Computed values

With AM05, we obtain for LiTiIrSn (F-43m) an elastic stiffness c44 of 102.8 GPa, a ν<sub>H</sub> of 0.294, a longitudinal sound speed in the polycrystalline material of 5.087 km s⁻¹, a transverse acoustic velocity v<sub>T</sub> in polycrystalline form of 2.747 km s⁻¹ and a Debye temperature from elastic wave velocities of 368.7 K.

With MACE-MPA-0 (machine-learned potential), we obtain for Ca2LaNbO6 (R3) an elastic stiffness c44 of 44.13 GPa, a ν<sub>H</sub> of 0.315, a longitudinal sound speed in the polycrystalline material of 6.136 km s⁻¹, a transverse acoustic velocity v<sub>T</sub> in polycrystalline form of 3.190 km s⁻¹ and a Debye temperature from elastic wave velocities of 432.5 K.